gaseous [Mo(NMe2)5]2 / ωB97M-V//PBE0-D3(BJ) (remark: a ground state's spin is unsure) / ground-state spin multiplicity: 3
substitutional N on the O site in amorphous Ga-Zn-O (Ga:Zn = 1:5), n-type limit (E$_{F}$ at the CBM), ½N$_{2}$ and ½O$_{2}$ reservoirs, O site with pre-defect bonds to Zn of 1.93, 1.95, 1.95 and 2.02 Å / r2SCAN (remark: a learned potential made the glass; not checked against measurements, and a related check on crystals missed; one site in one model; the holes would rather be in the valence band) / formation energy in charge state +1: 5.94 eV